First-principles data

| formula | space group | functional | result |
|---|---|---|---|
| PdTl<sub>2</sub>I<sub>4</sub>Br<sub>2</sub> | Pc, monoclinic | r2SCAN+rVV10 | E<sub>f</sub> -0.50 eV atom⁻¹ |
| Pd<sub>3</sub>Rb<sub>2</sub>Se<sub>4</sub> | Fmmm, orthorhombic | PBE | magnetic moment 0.00 μB/atom |